Calculated properties

compound, symmetry, case, method, remark, result
Cs2GeF2Cl4, I4/mmm, -, PBEsol, doubtful, hole eff. mass (directional harmonic avg.) 1.522 m₀
SnSSe, C2/m, "2D sheet, 1 layer", r2SCAN+D3(BJ)-ATM, -, hole eff. mass (directional harmonic avg.) 0.414 m₀
Mg3CaF8, Pm-3m, -, PBEsol, -, hole eff. mass (directional harmonic avg.) 1.869 m₀
In2PbF4, I4/mmm, -, LDA (VWN), -, hole eff. mass (directional harmonic avg.) 1.858 m₀
GaB2P3, Imm2, -, N12, -, hole eff. mass (directional harmonic avg.) 0.294 m₀
demicheleite-(Cl) (BiSCl), Pnma, -, vdW-DF-C09, -, hole eff. mass (directional harmonic avg.) 0.609 m₀
Pb2Na2S3, C2/m, -, LDA, -, hole eff. mass (directional harmonic avg.) 0.400 m₀
NaGeSb, P6_3mc, -, r²SCAN, doubtful: the gap is so narrow that the bands may be inverted, hole eff. mass (directional harmonic avg.) 0.289 m₀
InBi2SbSTe5, Pm, -, PBEsol+D3(BJ), doubtful: the gap is so narrow that the bands may be inverted, hole eff. mass (directional harmonic avg.) 0.243 m₀
MgZnGa4Se6Te2, C2, -, TASK, -, hole eff. mass (directional harmonic avg.) 0.459 m₀
Sn2TeSe6, C2/m, -, r2SCAN+rVV10, -, hole eff. mass (directional harmonic avg.) 0.529 m₀
W3TeO12, R-3, -, PBEsol, -, hole eff. mass (directional harmonic avg.) 4.857 m₀; median of the energy distribution of optical transitions 4.244 eV; mixing energy relative to TeO3 and WO3 in the R-3c structure 3.115 meV per atom
CaSr2O3, P-3m1, -, optB86b-vdW, -, hole eff. mass (directional harmonic avg.) 0.840 m₀
AlKSeS, C2, -, PBEsol+D3(BJ), -, hole eff. mass (directional harmonic avg.) 0.953 m₀; mixing energy relative to KAlS2 and KAlSe2 in the C2/c structure 3.746 meV per atom
AlIn3PAs3, Pmm2, -, PBEsol, doubtful: the gap is so narrow that the bands may be inverted, hole eff. mass (directional harmonic avg.) 0.060 m₀
GaSiO3, P-31m, -, HSE06, doubtful, hole eff. mass (directional harmonic avg.) 1.052 m₀
CdZnMg4O6, C2, -, GAM, -, hole eff. mass (directional harmonic avg.) 1.027 m₀; ω_max(Γ) of the simulation cell 538.2 1/cm
RbCaBrI2, P21/m, -, LDA, -, hole eff. mass (directional harmonic avg.) 1.716 m₀
AuCs5O2Te, P4/mmm, -, rMS-RPBEl, doubtful, hole eff. mass (directional harmonic avg.) 1.940 m₀
HfS2, R-3m, -, r2SCAN+D3(BJ), -, hole eff. mass (directional harmonic avg.) 0.809 m₀
Al2BPAs2, P3m1, -, LDA, -, hole eff. mass (directional harmonic avg.) 0.241 m₀
TaZrAlO6, P4_2nm, -, MS0, -, hole eff. mass (directional harmonic avg.) 1.972 m₀
CsKH2Br4, I422, -, SCAN, doubtful, hole eff. mass (directional harmonic avg.) 1.142 m₀
Al2Cu2SeTe3, Cm, -, r²SCAN, -, hole eff. mass (directional harmonic avg.) 0.513 m₀